Simulation summary

According to r²SCAN, the (111) surface of SrNi2B2 (space group Cmcm) (ending in B over Ni) has a surface energy σ of 1.68 J/m^2.
According to r²SCAN, the (001) surface of Sr2Ag2NiO2Se2 (space group I4/mmm) (ending in half a plane of Ag over Se) has a surface energy σ of 0.83 J/m^2.
At the r²SCAN level, the (0001) surface of UPdSn (space group P63/mmc) (ending in half a plane of U over PdSn) shows a surface energy σ of 1.15 J/m^2.
At the r²SCAN level, a (10-17)-oriented rhombohedral Ba2La2ZnW2O12 surface (space group R-3, rhombohedral) (top layer O, then O, O and O) shows a surface energy σ of 0.82 J/m^2.
According to r2SCAN+rVV10, a (110)-oriented orthorhombic La2InBi5 surface (space group Cmmm, orthorhombic) (top layer a half-occupied layer of Bi, then La) has a surface energy σ of 0.67 J/m^2.
According to r2SCAN+rVV10, the (10-1) surface of Rb3SmP2S8 (space group P21) (ending in Rb over S) has a surface energy σ of 0.22 J/m^2.
At the r2SCAN+rVV10 level, a (001)-oriented triclinic UTe4Br5 surface (space group P-1, triclinic) (top layer Br, then Br and Br) shows a surface energy σ of 0.15 J/m^2.
At the r²SCAN level, a (010)-oriented orthorhombic Ca2NiRhSn4 surface (space group Amm2, orthorhombic) (top layer Ca2NiRhSn4, then Ca2NiRhSn4) shows a surface energy σ of 1.00 J/m^2.
At the r²SCAN level, a (110)-oriented orthorhombic AgAu3Zn2 surface (space group Cmmm, orthorhombic) (top layer a half-occupied layer of Ag, then Au) shows a surface energy σ of 0.94 J/m^2.
At the r²SCAN level, a (011)-oriented γ-Y2Si2O7 surface (top layer YO, then O) shows a surface energy σ of 1.30 J/m^2.
According to r2SCAN+rVV10, a (010)-oriented orthorhombic Ba3P2O surface (space group Pbam, orthorhombic) (top layer Ba, then O) (remark: The ionisation energy lies outside the usual range, so it may be wrong) has a surface energy σ of 0.69 J/m^2.
At the r2SCAN+rVV10 level, the (010) surface of CsSmZnTe3 (space group Cmcm) (ending in Cs over 2 Te) shows a surface energy σ of 0.41 J/m^2.
At the r²SCAN level, a (130)-oriented orthorhombic HfZr5N3 surface (space group Cmmm, orthorhombic) (top layer a half-occupied layer of N, then HfZr2) shows a surface energy σ of 2.35 J/m^2.
According to r²SCAN, a (11-1)-oriented monoclinic Sr5Ge2N6 surface (space group C2/c, monoclinic) (top layer Sr, then N) has a surface energy σ of 0.86 J/m^2.
According to r2SCAN+rVV10, a (11-2)-oriented monoclinic AsTeSe surface (space group C2/m, monoclinic) (top layer AsTeSe, then AsTeSe) has a surface energy σ of 0.27 J/m^2.
At the r²SCAN level, a (001)-oriented tetragonal EuPd2Si2 surface (space group I4/mmm, tetragonal) (top layer a half-occupied layer of Eu, then Si) shows a surface energy σ of 1.41 J/m^2.
At the r2SCAN+U level, a (11-2)-oriented monoclinic CuNiO2 surface (space group C2/m, monoclinic) (top layer O, then CuNi) shows a surface energy σ of 1.23 J/m^2.
According to r2SCAN+rVV10, the (101) surface of SbAsS3 (space group Pnma) (ending in S over S) has a surface energy σ of 0.26 J/m^2.
At the r²SCAN level, the (001) surface of Y3RhSi2 (space group Pnma) (ending in Y over Si) shows a surface energy σ of 1.20 J/m^2.
According to r2SCAN+rVV10, a (112)-oriented orthorhombic LiNO3·3H2O surface (space group Cmcm, orthorhombic) (top layer O (out of NO3H), then H, NO2H (out of NO3H) and H) has a surface energy σ of 0.27 J/m^2.
At the r²SCAN level, a (111)-oriented cubic CuCo2S4 surface (space group Fd-3m, cubic) (top layer a half-occupied layer of Co, then Cu) shows a surface energy σ of 1.12 J/m^2.
According to r²SCAN, a (11-26)-oriented rhombohedral Ca3Pd2 surface (space group R-3, rhombohedral) (top layer Ca3Pd, then Ca3Pd4) has a surface energy σ of 0.77 J/m^2.
At the r²SCAN level, the (010) surface of Gd2Si2O7 (space group P21/c) (ending in O (out of GdO) over half a plane of O, half a plane of O, Si, O, Gd (out of GdO) and GdSiO) shows a surface energy σ of 0.92 J/m^2.
At the r²SCAN level, the (001) surface of Ca4Ni2Zn3 (space group C2/m) (ending in Ca over Zn) shows a surface energy σ of 0.55 J/m^2.
According to r2SCAN+U, the (010) surface of MnV2O6 (space group C2/c) (ending in 2 O over MnV2) has a surface energy σ of 0.53 J/m^2.
According to r2SCAN+rVV10, a (01-12)-oriented rhombohedral SrSn2As2 surface (space group R-3m, rhombohedral) (top layer Sn, then As) has a surface energy σ of 0.52 J/m^2.
According to r2SCAN+rVV10, a (11-1)-oriented monoclinic SrGeS3 surface (space group C2/m, monoclinic) (top layer S, then S and GeS) has a surface energy σ of 0.34 J/m^2.
According to r2SCAN+rVV10, the (001) surface of In2GeTe (space group I-42d) (ending in half a plane of In over GeTe) has a surface energy σ of 0.70 J/m^2.
According to r²SCAN, a (110)-oriented tetragonal Nb3B2 surface (space group P4/mbm, tetragonal) (top layer a half-occupied layer of Nb, then Nb) has a surface energy σ of 3.46 J/m^2.
According to r²SCAN, the (130) surface of Mg2Au3Al (space group Cmmm) (ending in half a plane of Au over Au and Mg2Al) has a surface energy σ of 1.16 J/m^2.
According to r²SCAN, a (100)-oriented monoclinic Y2Cr2C3 surface (space group C2/m, monoclinic) (top layer a half-occupied layer of C, then Y) has a surface energy σ of 1.98 J/m^2.
At the r²SCAN level, the (110) surface of Au4SnSb3 (space group Pm-3m) (ending in half a plane of Au2Sb2 over Au2SnSb) shows a surface energy σ of 0.56 J/m^2.